Within TASK, a slab model of the (110) surface of titanium telluride Ti3Te4 (approximately 7 Å thick, with S on the outermost Te sites) is found to have a N(E) within ~0.2 eV of E_F of 0.287 states/eV per atom, a degree of spin polarisation around E_F of 100 % and a largest local spin magnetic moment μ_spin of 1.310 Bohr magnetons.

Within optPBE-vdW, intermetallic Fe2Pd7(010) surface (space group Fmmm, orthorhombic) (11.3-Å-thick slab) is found to have a N(E) within ~0.2 eV of E_F of 0.897 states/eV per atom, a degree of spin polarisation around E_F of -51.10 % and a largest local spin magnetic moment μ_spin of 3.226 Bohr magnetons.

A slab model of the (111) surface of intermetallic YSn3 (approximately 11 Å thick, with Pb on the outermost Sn sites) was studied in rev-vdW-DF2 (remark: doubtful), where its N(E) within ~0.2 eV of E_F equals 0.610 states/eV per atom.

The (001) surface of Ti8In (space group I4/mmm) (3.9 Å film) was studied in DFT-r2SCAN, where its N(E) within ~0.2 eV of E_F equals 0.978 states/eV per atom.

Within DFT-r2SCAN, the (101) surface of HfTi2Al4 (space group I4/mmm) (12.4 Å film) is found to have a N(E) within ~0.2 eV of E_F of 0.818 states/eV per atom.

intermetallic Sr2Pt2Al3(100) surface (space group C2/m, monoclinic) (14.6-Å-thick slab) was studied in DFT-PBEsol, where its N(E) within ~0.2 eV of E_F equals 0.519 states/eV per atom.

intermetallic VNiGa(110) surface (space group I4mm, tetragonal) (11.3-Å-thick slab) was studied in DFT-HSE06, where its N(E) within ~0.2 eV of E_F equals 0.594 states/eV per atom.

intermetallic Ru4Pt(10-10) surface (space group P6_3/mmc, hexagonal) (9.4-Å-thick slab) was studied in DFT-PBEsol, where its N(E) within ~0.2 eV of E_F equals 1.297 states/eV per atom.